Calculated properties

Within r2SCAN+rVV10 with dielectric-dependent hybrid r2SCAN band edges, P-4m2 InGaP2(100) [zincblende (110)] on F-43m ZnSe(110) (remark: not checked against measurements) is found to have a barrier height for holes going from InGaP₂ to ZnSe of 0.77 eV and a barrier height for electrons going from ZnSe to InGaP₂ of -0.08 eV.

a film of InVO₄(010) on CaF₂(111) was studied in r2SCAN+rVV10 with HSE06 band edges, where its barrier height for holes going from InVO₄ to CaF₂ equals 1.01 eV and its barrier height for electrons going from CaF₂ to InVO₄ equals -3.84 eV.

a film of BeSe(110) on RbGeI₃(110) was studied in r2SCAN+rVV10 with HSE06 band edges, where its barrier height for holes going from BeSe to RbGeI₃ equals -1.29 eV and its barrier height for electrons going from RbGeI₃ to BeSe equals 1.68 eV.

a film of Ga₂AsP(100) [zincblende (110)] on ZnGeP₂(110) was studied in r2SCAN+rVV10 with dielectric-dependent hybrid r2SCAN band edges (remark: not checked against measurements), where its barrier height for holes going from Ga₂AsP to ZnGeP₂ equals 0.16 eV and its barrier height for electrons going from ZnGeP₂ to Ga₂AsP equals 0.13 eV.

Within r2SCAN+rVV10 with HSE06 band edges, a film of cubic GeTe(100) on MgGeP₂(001) is found to have a barrier height for holes going from GeTe to MgGeP₂ of 0.55 eV and a barrier height for electrons going from MgGeP₂ to GeTe of -1.25 eV.

a film of triclinic HfZrO₄(001) [baddeleyite (001)] on CsCuO(100) was studied in r2SCAN+rVV10 with HSE06 band edges, where its barrier height for holes going from HfZrO₄ to CsCuO equals -2.38 eV and its barrier height for electrons going from CsCuO to HfZrO₄ equals 0.80 eV.

Within r2SCAN+rVV10 with HSE06 band edges, R-3c LaAlO3(0001) on Cmc21 Si2N2O(110) is found to have a barrier height for holes going from LaAlO₃ to Si₂N₂O of -1.93 eV and a barrier height for electrons going from Si₂N₂O to LaAlO₃ of -3.34 eV.

a film of ZnGeAs₂(100) on ZnSe(100), coincidence cell 2 was studied in r2SCAN+rVV10 (remark: not checked against measurements), where its barrier height for holes going from ZnGeAs₂ to ZnSe equals 1.18 eV and its barrier height for electrons going from ZnSe to ZnGeAs₂ equals 0.00 eV.